Calculated properties

[r²SCAN] amorphous 48.8SnO2-22In2O3-29.3SiO2 (mol%) (remark: a learned potential made the glass): static relative permittivity = 14.228
[r2SCAN with HSE06's shift] a-Si0.59Mg0.33B0.08O1.63 (remark: a learned potential made the glass): theoretical Tauc gap = 6.333 eV, n (λ = 633 nm) = 1.544
[r²SCAN] Fe0.6P0.24B0.1Ta0.06 metallic glass (remark: a learned potential made the glass): phonon heat capacity Cv(100 K) in the harmonic approximation = 0.216 J/(g K), phonon heat capacity Cv(150 K) in the harmonic approximation = 0.304 J/(g K), phonon heat capacity Cv(200 K) in the harmonic approximation = 0.357 J/(g K), phonon heat capacity Cv(250 K) in the harmonic approximation = 0.390 J/(g K), phonon heat capacity Cv(300 K) in the harmonic approximation = 0.411 J/(g K), phonon heat capacity Cv(400 K) in the harmonic approximation = 0.435 J/(g K)
[r²SCAN] a-Se0.63As0.32In0.05 (remark: a learned potential made the glass): static relative permittivity = 13.163